Simulation summary

At the hybrid DFT (HSE06) level, aluminum on the silicon site neighboring aluminum on the silicon site in alpha-quartz silicon(IV) oxide (No. 154) (charge -1, spin 1/2, about C1 symmetry, nucleus: Si with 4 O at 1.58 to 1.63 Å, 3.59 Å from the atom with the most spin) (remark: the isotropic part lacks core polarization) shows an isotropic ²⁹Si hyperfine coupling a of 2.15 MHz and an axial ²⁹Si hyperfine coupling b (A∥ = a + 2b) of -0.39 MHz.

At the DD-PBE0 on HSE06 geometries level, B on Si's site next to interstitial Fe in diamond cubic Si (Fd-3m) (charge +1, spin 2, about Cs symmetry, nucleus: Si with 4 Si at 2.36 to 2.40 Å and 1 Fe at 2.87 Å, 2.87 Å from the atom with the most spin, mean of 2 alike) (remark: the isotropic part lacks core polarization) shows an isotropic ²⁹Si hyperfine coupling a of -5.97 MHz and an axial ²⁹Si hyperfine coupling b (A∥ = a + 2b) of -0.60 MHz.

According to hybrid DFT (HSE06), a carbon interstitial in 4H-carborundum (No. 186) (4H polytype, charge -1, spin 1/2, about Cs symmetry, nucleus: Si with 4 C at 1.78 to 1.90 Å, 1.78 Å from the atom with the most spin, the higher in isotropic coupling's size of 2 such) (remark: the isotropic part lacks core polarization) has an isotropic ²⁹Si hyperfine coupling a of 34.9 MHz and an axial ²⁹Si hyperfine coupling b (A∥ = a + 2b) of 0.78 MHz.